Computed values

Calculations on tetragonal Y2Hf3NbRh6 [I4mm, no. 107] with AM05 yield a density of states within about 0.4 eV of the Fermi energy of 0.823 states/eV per atom.